- aqueous cleavage of the Si-N bond of Si(SiH3)(NH2)2-NHSiH3 (a cluster model of silicon-rich nitride) by H3PO4, associative pathway, 3 additional explicit waters, etchant concentration 1 mol/L: ωB97M-V/SMD//B3LYP-D4 (remark: this method missed its lab check) ΔG(separated reactants → product complex) at 25 °C -30.8 kJ/mol
- H2PO4⁻-assisted reaction Si(OH)3-OSiH3 + H2O (aq, Si-O cleavage, SiO2 cluster model), associative pathway, 3 additional explicit waters, etchant concentration 1 mol/L: r²SCAN-D4/SMD//B3LYP-D4 (remark: this method missed its lab check) ΔG(separated reactants → product complex) at 25 °C 16.0 kJ/mol